Calculated properties

Y4AgSeS2 (P2/m); r2SCAN; incompressibility 82 GPa
Zr3PtS (Cmcm); r2SCAN; spectral reflectance R(λ) at 450 nm 48 %; spectral reflectance R(λ) at 550 nm 57 %; spectral reflectance R(λ) at 633 nm 58 %; spectral reflectance R(λ) at 650 nm 58 %
Sr2Cu(AsO4)2 (C2/m); r2SCAN; conduction-band effective mass 9.30 m₀
Y2ZrO5 (Pnma); r2SCAN shifted to the HSE06 gap; RI at 589 nm (along a) 2.12; real part of the refractive index for E ∥ b at 589 nm 2.15; refractive index n in the crystallographic c direction at λ = 589 nm 2.10